{"compound": "anion dissociation (BiH3⁻ → BiH2⁻ + H, gas phase)", "method": "ωB97M-V//ωB97X-D3(BJ)", "remark": "not checked against measurements; the ion is at best metastable", "energy change on dissociation at 0 K [eV]": 0.80}
{"compound": "gas-phase dissociation S2Cl2⁺ → SCl⁺ + SCl", "system": "parent molecule: disulfur dichloride", "method": "ωB97M-V//ωB97X-D3(BJ)", "remark": "not checked against measurements", "energy change on dissociation at 0 K [eV]": 2.86}
{"compound": "cleavage of free MnBr(CO)⁺ into MnBr and CO with the charge remaining on MnBr", "method": "ωB97M-V//ωB97X-D3(BJ)", "remark": "not checked against measurements", "energy change on dissociation at 0 K [eV]": 1.17}
{"compound": "TaHCl2⁺ → TaHCl⁺ + Cl (gas phase)", "method": "ωB97M-V//ωB97X-D3(BJ)", "remark": "not checked against measurements", "energy change on dissociation at 0 K [eV]": 4.91}
{"compound": "gas-phase dissociation Ge(vinyl)⁻ → Ge + C2H3⁻", "method": "ωB97M-V//ωB97X-D3(BJ)", "remark": "not checked against measurements; an atom's spin-orbit lowering may be too small", "energy change on dissociation at 0 K [eV]": 3.29}
{"compound": "PFBr2⁺ → Br⁺ + PFBr in the gas phase", "method": "ωB97M-V//ωB97X-D3(BJ)", "remark": "not checked against measurements", "energy change on dissociation at 0 K [eV]": 4.64}
{"compound": "the gas-phase dissociation SiBr3⁻ → SiBr2⁻ + Br", "method": "ωB97M-V//ωB97X-D3(BJ)", "remark": "not checked against measurements", "energy change on dissociation at 0 K [eV]": 3.85}
{"compound": "gas-phase bond cleavage in SnH(OH)2⁻ yielding Sn(OH)2 + H⁻", "method": "ωB97M-V//ωB97X-D3(BJ)", "remark": "not checked against measurements", "energy change on dissociation at 0 K [eV]": 2.53}
{"compound": "gas-phase dissociation GeH2(OMe)2⁻ → GeH(OMe)2 + H⁻", "method": "ωB97M-V//ωB97X-D3(BJ)", "remark": "not checked against measurements; the ion is at best metastable", "energy change on dissociation at 0 K [eV]": 2.31}
{"compound": "gas-phase dissociation Ir(acac)(C4H6)⁺ → Ir(C4H6)⁺ + acac", "system": "acac: acetylacetonato, ligand: butadiene", "method": "ωB97M-V//ωB97X-D3(BJ)", "remark": "not checked against measurements", "energy change on dissociation at 0 K [eV]": 4.44}
{"compound": "gas-phase dissociation SiH2(OSiMe3)⁺ → SiH2 + OSiMe3⁺ (rearranged)", "method": "ωB97M-V//ωB97X-D3(BJ)", "remark": "not checked against measurements", "energy change on dissociation at 0 K [eV]": 3.75}
{"compound": "Se(CF3)2⁻(g) → Se(CF3)(g) + CF3⁻(g)", "method": "ωB97M-V//ωB97X-D3(BJ)", "remark": "not checked against measurements", "energy change on dissociation at 0 K [eV]": 1.65}
{"compound": "gas-phase dissociation Mg(NMe2)⁺ → Mg⁺ + NMe2", "method": "ωB97M-V//ωB97X-D3(BJ)", "remark": "not checked against measurements; a ground state's spin is unsure", "energy change on dissociation at 0 K [eV]": 1.88}
{"compound": "gas-phase bond cleavage in SiOBr⁻ yielding SiBr + O⁻", "method": "ωB97M-V//ωB97X-D3(BJ)", "remark": "not checked against measurements", "energy change on dissociation at 0 K [eV]": 7.42}
{"compound": "AlF2(NH2)⁺ → AlF(NH2)⁺ + F (gas phase)", "method": "ωB97M-V//ωB97X-D3(BJ)", "remark": "not checked against measurements", "energy change on dissociation at 0 K [eV]": 4.08}
{"compound": "the gas-phase dissociation RuO3⁻ → RuO2 + O⁻", "method": "ωB97M-V//ωB97X-D3(BJ)", "remark": "not checked against measurements; unsure, as CCSD(T) disagrees", "energy change on dissociation at 0 K [eV]": 5.58}
{"compound": "gas-phase dissociation ZrCl3(NEt2)⁻ → ZrCl3⁻ + NEt2", "method": "ωB97M-V//ωB97X-D3(BJ)", "remark": "not checked against measurements; a ground state's spin is unsure", "energy change on dissociation at 0 K [eV]": 3.53}
{"compound": "gas-phase bond cleavage in MoHCl3⁻ yielding MoHCl2 + Cl⁻", "method": "ωB97M-V//ωB97X-D3(BJ)", "remark": "not checked against measurements", "energy change on dissociation at 0 K [eV]": 2.80}
{"compound": "gas-phase bond cleavage in HfCl(NH2)⁻ yielding Hf(NH2) + Cl⁻", "method": "ωB97M-V//ωB97X-D3(BJ)", "remark": "not checked against measurements", "energy change on dissociation at 0 K [eV]": 2.27}
{"compound": "the gas-phase dissociation GaMe(OSiMe3)⁺ → Ga(OSiMe3) + CH3⁺", "method": "ωB97M-V//ωB97X-D3(BJ)", "remark": "not checked against measurements", "energy change on dissociation at 0 K [eV]": 4.20}
{"compound": "gas-phase dissociation AlMe3(OH2)⁺ → AlMe2(OH2)⁺ + CH3", "method": "ωB97M-V//ωB97X-D3(BJ)", "remark": "not checked against measurements", "energy change on dissociation at 0 K [eV]": 0.53}
{"compound": "the gas-phase dissociation GaCl3(NH3)⁺ → GaCl2(NH3)⁺ + Cl", "method": "ωB97M-V//ωB97X-D3(BJ)", "remark": "not checked against measurements", "energy change on dissociation at 0 K [eV]": 0.87}
{"compound": "CrOCl⁺ → Cl⁺ + CrO in the gas phase", "method": "ωB97M-V//ωB97X-D3(BJ)", "remark": "not checked against measurements; a ground state's spin is unsure", "energy change on dissociation at 0 K [eV]": 8.05}
{"compound": "GeCl3(O2CH)⁺ → GeCl2(O2CH)⁺ + Cl (gas phase)", "method": "ωB97M-V//ωB97X-D3(BJ)", "remark": "not checked against measurements", "energy change on dissociation at 0 K [eV]": 0.90}
{"compound": "gas-phase dissociation Ta(NtBu)H2⁻ → TaH2 + NtBu⁻", "method": "ωB97M-V//ωB97X-D3(BJ)", "remark": "not checked against measurements; a ground state's spin is unsure", "energy change on dissociation at 0 K [eV]": 6.91}
{"compound": "gas-phase dissociation HCOOMe⁺ → CH2OCHO⁺ + H", "system": "parent molecule: methyl formate", "method": "ωB97M-V//ωB97X-D3(BJ)", "remark": "not checked against measurements", "energy change on dissociation at 0 K [eV]": 1.31}
{"compound": "the gas-phase dissociation Ti(C5Me5)(OMe)⁺ → Ti(OMe) + C5Me5⁺", "method": "ωB97M-V//ωB97X-D3(BJ)", "remark": "not checked against measurements; a ground state's spin is unsure", "energy change on dissociation at 0 K [eV]": 5.68}
{"compound": "gas-phase dissociation AlMe2F⁺ → AlMeF + CH3⁺", "method": "ωB97M-V//ωB97X-D3(BJ)", "remark": "not checked against measurements", "energy change on dissociation at 0 K [eV]": 3.76}
{"compound": "AsCl2(SH)⁺ → AsCl(SH)⁺ + Cl (gas phase)", "method": "ωB97M-V//ωB97X-D3(BJ)", "remark": "not checked against measurements", "energy change on dissociation at 0 K [eV]": 1.38}
{"compound": "gas-phase dissociation ZnMe(tBu)⁺ → Zn(tBu)⁺ + CH3", "method": "ωB97M-V//ωB97X-D3(BJ)", "remark": "not checked against measurements", "energy change on dissociation at 0 K [eV]": 1.84}
{"compound": "gas-phase dissociation ZrCpH⁺ → ZrCp + H⁺", "method": "ωB97M-V//ωB97X-D3(BJ)", "remark": "not checked against measurements; a ground state's spin is unsure", "energy change on dissociation at 0 K [eV]": 10.76}
{"compound": "gas-phase dissociation NiCl2(SMe2)⁺ → NiCl(SMe2) + Cl⁺", "method": "ωB97M-V//ωB97X-D3(BJ)", "remark": "not checked against measurements; the double hybrid and the other functionals disagree; a ground state's spin is unsure; spin-contaminated", "energy change on dissociation at 0 K [eV]": 6.84}